Computed values

Within GGA-PBEsol, Cd2S3SeZn2 (P3m1, No. 156) is found to have a harmonic mean of the directional hole effective masses of 0.309 m0.

Ta2O5 (tantalum pentoxide) (Pmm2, No. 25) (+1.5% [010] uniaxial strain) was studied in optB88-vdW, where its harmonic mean of the directional hole effective masses equals 1.799 m0.

Within r²SCAN, a 2D sheet of H2NiO2 is found to have a harmonic mean of the directional hole effective masses of 1.163 m0 and a highest spin magnetic moment among all atomic sites of 1.687 μ_B.

Al3BiLa2O9 (Cmmm, No. 65) was studied in GGA-PBE (remark: doubtful), where its harmonic mean of the directional hole effective masses equals 1.320 m0.

Ge2Sc2Te5 (P-3m1, No. 164) (+3% isotropic strain within the (0001) plane) was studied in rev-vdW-DF2, where its harmonic mean of the directional hole effective masses equals 0.444 m0, its elastic strain energy equals 12.27 meV/atom and its mean biaxial stress (tension positive) equals 2.242 GPa.

Within SCAN, Pb8S6SeTe (R-3m, No. 166) (-1% [0001] uniaxial strain) (remark: doubtful) is found to have a harmonic mean of the directional hole effective masses of 0.134 m0.

Experiment gives unstrained NiF2 (rutile, P42/mnm) an ordered moment of 2 μB (for Ni). Within GGA-PBEsol, rutile-type nickel fluoride (+0.8% isotropic strain within the (001) plane) is found to have a harmonic mean of the directional hole effective masses of 5.967 m0, a highest spin magnetic moment among all atomic sites of 1.565 μ_B, an elastic strain energy of 0.786 meV/atom and a mean biaxial stress (tension positive) of 1.347 GPa.

Within rVV10, GeS4Sb2 (R3m, No. 160) (remark: doubtful: the gap is so narrow that the bands may be inverted) is found to have a harmonic mean of the directional hole effective masses of 0.462 m0.